## monoclinic LiWF5 (#15)
r2SCAN+U results
energy above the convex hull: 11 meV atom⁻¹
calculated density: 4.83 g cm⁻³

## hexagonal Cu10Ge3 (#173)
r2SCAN results
Cu 3d orbital occupancy per atom: 9.8
EF-referenced center of mass of the occupied Cu 3d partial DOS: -3.47 eV
Ge 4s orbital occupancy per atom: 1.5
EF-referenced center of mass of the occupied Ge 4s partial DOS: -9.56 eV
Ge 4p orbital occupancy per atom: 3.6
EF-referenced center of mass of the occupied Ge 4p partial DOS: -4.37 eV

## Zr3Rh2AuAl3 (P-62m)
r2SCAN results
average interband ε₂ between 800 and 2500 nm: 29

## inverse weberite ZnFeF5·2H2O
r2SCAN+U results
elastic constant C44: 37.4 GPa
elastic constant C55: 28.6 GPa
elastic constant C66: 34.2 GPa

## tetragonal Sr2IrPdN (#123)
r2SCAN results
theoretical band gap in the presence of spin-orbit coupling: 0.00 eV

## rhombohedral Na2BaMnF6 (#146)
r2SCAN+U results
conduction-band effective mass: 0.56 m0

## orthorhombic Fe3Rh4Al (#47)
r2SCAN results
optical dielectric constant (real part, 633 nm): 4.3
dielectric loss factor ε″ at 633 nm wavelength: 28

## CCl4 (P21/c)
r2SCAN+rVV10 shifted to the HSE06 gap results
refractive index extrapolated to infinite wavelength: 1.71
high-frequency dielectric constant ε∞: 2.92
RI at 589 nm: 1.73
birefringence Δn at long wavelengths: 0.009
birefringence (λ = 589 nm): 0.009
constringence: 49